First-principles data

AlGa3N3P (No. 156) / PBEsol / density of electronic states g(E) within roughly 0.4 eV on either side of the Fermi level: 0.068 states/eV per atom
CTaZr2 (No. 194) / PBE / density of electronic states g(E) within roughly 0.4 eV on either side of the Fermi level: 0.833 states/eV per atom
CuNi (No. 221), germanium on the copper site, x_Ge = 6.25% / LDA (VWN) / density of electronic states g(E) within roughly 0.4 eV on either side of the Fermi level: 0.803 states/eV per atom
fcc Zr / PBEsol / density of electronic states g(E) within roughly 0.4 eV on either side of the Fermi level: 1.417 states/eV per atom / polarization-averaged intraband plasma energy: 6.883 eV / direction-averaged ρλ: 5.687 10⁻¹⁶ Ω m²
MoN2Ta (No. 164) / PBEsol / density of electronic states g(E) within roughly 0.4 eV on either side of the Fermi level: 0.376 states/eV per atom
ordered Hf0.2Zr0.4Ti0.4N (No. 12), neutral vacancy on the titanium sublattice, supercell of 30 atoms / PW91 / density of electronic states g(E) within roughly 0.4 eV on either side of the Fermi level: 0.268 states/eV per atom
Al6OZr10 (No. 162) / PBE / density of electronic states g(E) within roughly 0.4 eV on either side of the Fermi level: 0.877 states/eV per atom
ordered Sn0.1Ge0.7Si0.2 (No. 160) / PBEsol / density of electronic states g(E) within roughly 0.4 eV on either side of the Fermi level: 0.070 states/eV per atom
Li2MgAg4Cd (C2/m) / PBE / density of electronic states g(E) within roughly 0.4 eV on either side of the Fermi level: 0.314 states/eV per atom
AlMg6Sn (No. 187) / LDA / density of electronic states g(E) within roughly 0.4 eV on either side of the Fermi level: 0.437 states/eV per atom
Pt3Ru5 (No. 5) / PBEsol / density of electronic states g(E) within roughly 0.4 eV on either side of the Fermi level: 1.075 states/eV per atom
FKNb4O5 (No. 123), nitrogen on the oxygen site (4-fold site), 1 of 15 replaced / PBEsol / density of electronic states g(E) within roughly 0.4 eV on either side of the Fermi level: 0.289 states/eV per atom